Simulation summary

1. Zr8C4O3 (space group C2/m), Cu_i defect: r2SCAN binding energy of one added Cu atom -1.77 eV, volume that one added Cu atom takes up 11.1 Å³, change of the cell's net moment with one Cu atom added 0.00 μB
2. NiZn3 (space group I4/mmm), (112) surface: r2SCAN (remark: on (112), O next to Zn, H to Ni) barrier to splitting adsorbed H2O in r2SCAN 0.93 eV, barrier to splitting gaseous H2O in r2SCAN 0.68 eV, energy of H2O's fragments side by side in r2SCAN -0.63 eV, transition-state energy for splitting H2O in r2SCAN 0.684 eV
3. UIrAl (space group P-62m), (11-21) surface: r2SCAN adsorption energy of O by r2SCAN -2.822 eV, adsorption energy of OOH by r2SCAN 1.99 eV, adsorption energy of O less that of OOH by r2SCAN -4.81 eV
4. L21 AlFeCo2: r2SCAN elongation of the equilibrium shape 1, flatness of the equilibrium shape 1, mean surface energy of the equilibrium shape 2.634 J/m², formation energy of a 5 nm particle -0.160 eV per atom, sphericity of the equilibrium shape 0.96